hexafluoroacetylacetone (enol) adsorbed on amorphous SiO2 with 4.1 Si-CH3 per nm², molecular adsorption, coverage 0.69 nm⁻²
functional: r²SCAN+rVV10
remark: one small patch, and a learned potential made the glass; at best metastable, as a reacted form is lower in r2SCAN+rVV10
sum of the net atomic Bader charges over the adsorbate: -0.04 e
shift in the local vacuum level above the surface upon adsorption: 0.08 eV

asymmetric 48.9° grain boundary (1 -4 0)/(-10 -2 7) (Σ51) in CsCl-type RuAl
functional: DFT-r2SCAN
remark: without spin, though a magnetic state lies lower
site-to-nucleus distance of the largest interstitial site: 2.16 Å

gaseous SiF2Cl2, name: dichlorodifluorosilane
functional: binary-encounter-Bethe (BEB) theory on Hartree-Fock orbitals with an ωB97M-V threshold
remark: not checked against measurements
total cross section for ionization by electron impact at 200 eV: 7.78 Å²
total cross section for ionization by electron impact at 500 eV: 4.76 Å²
total cross section for ionization by electron impact at 1000 eV: 2.94 Å²

6-atom Rh cluster on β-Si3N4(10-10) with 4.5 NH2 and 4.5 NH per nm², most stable cluster geometry obtained, surface reaction not included
functional: r²SCAN+rVV10
remark: this method missed its lab check; an atom lies within the surface
per-atom dissociation energy of the supported cluster into isolated adatoms: 1.54 eV
energy per atom relative to the bulk metal: 2.23 eV
per-atom atomization energy of the supported cluster, to free atoms and the bare surface: 3.56 eV
binding energy relative to separate adsorbed clusters of 4 and 2 atoms (positive if bound): 3.38 eV
binding energy relative to separate adsorbed clusters of 3 and 3 atoms (positive if bound): 3.73 eV

4H-silicon carbide, N at an interstitial site (N_{i}), overall spin moment 1 μB when the defect charge is +2, 0 μB when it is +1
functional: DFT-HSE06
remark: such values missed their lab check
reorganization energy in charge state +2, from the optimized geometry of charge state +1: 0.50 eV
S (q = +2, from the q = +1 geometry): 7.2
effective phonon energy at charge +2, +2/+1 configuration coordinate: 63 meV
reorganization energy in charge state +1, from the optimized geometry of charge state +2: 0.55 eV
S (q = +1, from the q = +2 geometry): 7.5
effective phonon energy at charge +1, +2/+1 configuration coordinate: 69 meV

zinc oxide, Mn-for-Zn substitution (MnZn), charge +2, spin 3/2, about Cs symmetry, nucleus: Mn with 4 O at 1.77 to 1.82 Å, part of the defect and with the most spin
functional: DD-PBE0 on HSE06 geometries
remark: transition-metal guests' couplings missed their lab check; the orbital term is left out, and may be large
isotropic part of the manganese-55 hyperfine interaction: -110 MHz
uniaxial hyperfine parameter b of manganese-55 (defined by A∥ = a + 2b): -27.6 MHz

TiN (100), bare, reaction Mo(C6H6)2 → C12H11Mo* + H* (by C-H scission, on the surface's metal atoms) at a full inhibitor layer of acetylacetone (enol) (bound by Hacac → C5H7O2* + ½ H2; 3.4 per nm²), less one molecule per cell,, surface cell area 1.78 nm², p = 10 Pa
functional: transition-state theory on rev-vdW-DF2//r²SCAN+rVV10
remark: not checked against measurements; a structure isn't fully relaxed; from a constrained structure, not a true saddle; its electronic state is in doubt; the final products' energy is unknown; with estimated vibrations
log₁₀ of the net reaction rate per surface site (s⁻¹) at 150 °C, side reactions ignored: -32.5
log₁₀ of the net reaction rate per surface site (s⁻¹) at 250 °C, side reactions ignored: -26.2
log₁₀ of the net reaction rate per surface site (s⁻¹) at 350 °C, side reactions ignored: -22.0

elementary step CHCHCCHCHO* + O* → CCHCCHCHO* + OH* on Ru(0001)
functional: rev-vdW-DF2
remark: not checked against measurements
reaction energy at infinite separation of the adsorbed species: 0.49 eV

5-atom Mg nucleus on H-terminated Si(111) (1 H per top Si), most stable cluster geometry obtained, surface reaction not included
functional: rev-vdW-DF2
remark: the same calculation in r2SCAN+rVV10 missed its lab check; a larger cell may hold a lower, longer shape; rests on an intact structure that is metastable against reacting with the surface
per-atom dissociation energy of the supported cluster into isolated adatoms: 0.25 eV
E_detach (one atom to an isolated adatom): 0.33 eV
energy per atom relative to the bulk metal: 0.98 eV
per-atom atomization energy of the supported cluster, to free atoms and the bare surface: 0.39 eV
binding energy relative to separate adsorbed clusters of 3 and 2 atoms (positive if bound): 0.63 eV

elementary reaction *Al(Me-amd)(CH3)2 → *Al(Me-amd)(CH3) + *CH3 on CoAl(110) (Al/Co termination), Me-amd: N,N'-dimethylacetamidinate
functional: harmonic transition-state theory on optB88-vdW//rev-vdW-DF2
remark: the same calculation in rev-vdW-DF2 missed its lab check on barriers; a bond is so stretched that an adsorbate may be little more than its pieces
log₁₀ of the forward rate constant kf (s⁻¹) at 200 °C: 10.9
log₁₀ of the forward rate constant kf (s⁻¹) at 300 °C: 11.4
log₁₀ of the forward rate constant kf (s⁻¹) at 400 °C: 11.7

magnesium oxide, As-for-Mg substitution (AsMg), defects of charge +3 at 1 × 10²⁰ cm⁻³, no scattering by free electrons or holes
functional: r²SCAN + T-matrix and Boltzmann transport
remark: this method missed its lab check on dopants that give free carriers
average phonon-defect scattering rate at 2 THz due to the mass difference only: 0.50 ns⁻¹
average phonon-defect scattering rate at 3 THz due to the mass difference only: 4.0 ns⁻¹
average phonon-defect scattering rate at 4 THz due to the mass difference only: 28 ns⁻¹
average phonon-defect scattering rate at 6 THz due to the mass difference only: 160 ns⁻¹
average phonon-defect scattering rate at 8 THz due to the mass difference only: 35 ns⁻¹
average phonon-defect scattering rate at 12 THz due to the mass difference only: 19 ns⁻¹

vapor-phase conversion of WOCl4 and SiH2Cl2 into WH(O)Cl3 and SiHCl3 by exchange of ligands
functional: r²SCAN-D4//ωB97X-D3(BJ)
remark: not checked against measurements
heat of reaction ΔH at 298 K: -9.1 kJ/mol

Si0.5Ge0.5(100)-(2×1) with one Cl per dimer atom, etch step (*Ge)(*Si)SiCl2 → the surface without it + SiCl2(g) (SiCl2 leaving; once the site has reacted with 1 HCl), A = 1.22 nm² per surface cell
functional: transition-state theory on HSE06-D3(BJ)//r²SCAN+rVV10 with a ωB97M-V cluster correction
remark: r2SCAN+rVV10 missed its lab check on barriers; a lower path may exist; includes the strain of a crowded layer; one random arrangement of the alloy; the products lie above the transition state; the saddle may be that of another motion
log10 of the rate constant of the barrier-crossing step at 25 °C, with k in s⁻¹: -27.5
log10 of the rate constant of the barrier-crossing step at 250 °C, with k in s⁻¹: -9.8
log10 of the rate constant of the barrier-crossing step at 600 °C, with k in s⁻¹: -0.3

AsGaIn≡As• centre near the interface of Al2O3 on As-terminated In0.5Ga0.5As(001), 1.4 Å into the In0.5Ga0.5As from interface 2, the lower As-terminated (001) face of In0.5Ga0.5As against Al2O3, total charge 0, reaction: among the atoms of As• + HCl, a step that breaks As-H and forms As-H
functional: LC-ωPBE
remark: one path at one site in one model; a more direct path may be much lower; the dangling bond's spin starts on another atom; not checked against measurements
ETS relative to neutral DB + HCl(g): 0.70 eV

AlH(CH3)I on Al-terminated Al3Ti(110)
functional: RPBE//rev-vdW-DF2
remark: the same calculation in rev-vdW-DF2 missed its lab check on binding energies
Gibbs adsorption energy within the harmonic approximation at 200 °C and 10 Pa: 0.14 eV
Gibbs adsorption energy within the harmonic approximation at 300 °C and 10 Pa: 0.41 eV
Gibbs adsorption energy within the harmonic approximation at 400 °C and 10 Pa: 0.67 eV

adsorbed acetic acid on the bare (111) surface of aluminum, molecular adsorption, coverage 0.91 nm⁻²
functional: rev-vdW-DF2
length of the shortest adsorbate-to-surface O-Al bond: 1.82 Å

non-crystalline In–Ga–Zn oxide with [In]:[Ga]:[Zn] = 5:1:3, Zn atom (neighbours O at 1.93, 2.01, 2.09 and 2.17 Å; nearest metal Zn at 2.92 Å; 2.03 Å from the defect) at an O vacancy (charge +2; the missing O was bonded to 1 In, 1 Ga and 2 Zn; nearest metals Zn at 2.0 Å, Zn at 2.3 Å, In at 2.6 Å, Ga at 2.9 Å and Ga at 3.2 Å)
functional: r²SCAN ΔSCF
remark: not checked against measurements; a learned potential made the glass; includes a lasting rearrangement of the glass; without the cell's charged background, about 0.2 eV higher per unit of positive charge
Zn 2p chemical shift in binding energy, referenced to the average of all Zn sites in the defect-free film: 0.48 eV

amorphous InGaZnO4, O atom (bonded to 2 Ga; to 1 In and 2 Ga without the defect; 1.56 Å from the defect) at interstitial H (charge -1; as a hydroxyl; nearest metals Ga at 2.4 Å, Ga at 2.5 Å, Ga at 2.7 Å, In at 2.8 Å and Ga at 2.9 Å)
functional: DFT-r2SCAN
remark: such values missed their lab check; a learned potential made the glass; it may ionize in a larger cell; metals trap two of the electrons, and in HSE06 such forms are almost never as stable as charge +1
¹⁷O quadrupole coupling C_Q (eQV_zz/h): -3.62 MHz
EFG tensor asymmetry: 0.55

CH3CO* fragmentation step giving CH3* + CO* on an Mo(321) slab
functional: r²SCAN+rVV10//rev-vdW-DF2
remark: the same calculation in rev-vdW-DF2 missed its lab check
forward activation barrier from the adsorbed reactant: 1.35 eV

a Si vacancy near the interface of SiO2 on 4H-SiC(11-20), 5.3 Å into the 4H-SiC from interface 2, at a site bonded to 4 C
functional: DFT-HSE06
remark: one site in one model; the defect moves or rebonds away from this site; this method missed its lab check
Et − Ev (+1/0), a-SiO2: 4.06 eV
E_CBM(a-SiO2) − ε(+1/0): 3.42 eV
Fermi level above the 4H-SiC VBM at which charge states 0 and -1 have equal formation energy: 2.04 eV
(0/-1) level below EC of 4H-SiC: 1.09 eV
Et − Ev (0/-1), a-SiO2: 4.17 eV
E_CBM(a-SiO2) − ε(0/-1): 3.30 eV

Ni adatom on free-standing phosphorene
functional: r²SCAN+rVV10
remark: such values missed their lab check
donor level (+/0) above Ev: -0.29 eV
donor level (+/0) below Ec: 1.33 eV
vacuum-aligned ε(+1/0): -5.49 eV

reaction Rh(C2H4)2(acac)(g) + 18 O3(g) → Rh(s) + 9 CO2(g) + 11/2 H2(g) + 18 O2(g) + 2 H2O(g), acac: acetylacetonate
functional: ωB97M(2) with measured sublimation enthalpies
remark: the same calculation in ωB97M-V missed its lab check
reaction enthalpy at 298 K: -71.58 eV

Lu-doped wurtzite GaN with Lu on 8.33% of cation sites, (0001) film, equibiaxial strain +1%, one SQS realization (Ga44Lu4N48), single polarization domain
functional: DFT-r2SCAN
remark: the same calculation in r2SCAN+rVV10 missed its lab check
d33,f along the film normal: 3.57 pm/V

OH-terminated amorphous Al2O3 (7.2 OH nm⁻²), reaction [C2H3O2]* + Mo(PhEt)2 → [C2H3O2]Mo(PhEt)* + PhEt (Mo(PhEt)2 = bis(ethylbenzene)molybdenum) at a full inhibitor layer of acetic acid (bound by AcOH + OH* → C2H3O2* + H2O; 5.4 per nm²), slab cell with a surface area of 1.11 nm²
functional: r²SCAN+rVV10
remark: an unconfirmed saddle; one patch of a glass that a learned potential made; the reference layer relaxed to a lower form; the slab has a lower form
Bader charge of the reacting O atom at the transition state: -1.26 e
Bader charge of the reacting Mo atom at the transition state: 1.16 e